Within r2SCAN, Ni2GeO4 in Fd-3m (+1.6% biaxial strain in the (001) plane) is found to have a calculated E_gap of 1.97 eV.